Task: estimate the r²SCAN+SOC result for Y4PtGa3 [Imm2].
Answer: electronic density of states near the Fermi level (within about 0.2 eV) 0.612 states/eV per atom

Q: What does WC give for PdPtNi6 [P-6m2] (spins ferromagnetic)?
A: The electronic density of states near the Fermi level (within about 0.2 eV) is 1.846 states/eV per atom, the spin polarization near the Fermi level is -79.71 % and the highest spin moment of any atom is 0.727 Bohr magnetons.

Q: What does WC give for B2 PdAl [Pm-3m] (on the lattice of PdGa)?
A: The electronic density of states near the Fermi level (within about 0.2 eV) is 0.325 states/eV per atom and the average Fermi velocity is 9.691 10⁵ m/s.

Task: estimate the r2SCAN meta-GGA result for TiNb2Pb [P42/mmc].
Answer: electronic density of states near the Fermi level (within about 0.2 eV) 1.048 states/eV per atom, spin polarization near the Fermi level 3.32 % and highest spin moment of any atom 0.861 Bohr magnetons

Q: What does MN15-L give for CaCuFeGe2 [I-4m2] (-1.2% biaxial strain in the (001) plane) (remark: not the ground state)?
A: The electronic density of states near the Fermi level (within about 0.2 eV) is 0.437 states/eV per atom, the spin polarization near the Fermi level is -29.75 % and the highest spin moment of any atom is 3.090 Bohr magnetons.

Task: estimate the DFT (PBEsol) result for Ni2AgCu5 [C2/m] (+2% biaxial strain in the (010) plane) (remark: doubtful: the average over energy may be far from the value at the Fermi level itself, and can even change the other way).
Answer: electronic density of states near the Fermi level (within about 0.2 eV) 0.558 states/eV per atom

Q: What does r²SCAN+SOC give for MgHfNbC [P2/m]?
A: The electronic density of states near the Fermi level (within about 0.2 eV) is 0.610 states/eV per atom.

Task: estimate the HSE06 hybrid DFT result for Fe7Al [I4/mmm].
Answer: electronic density of states near the Fermi level (within about 0.2 eV) 0.398 states/eV per atom, spin polarization near the Fermi level -39.32 % and highest spin moment of any atom 2.871 Bohr magnetons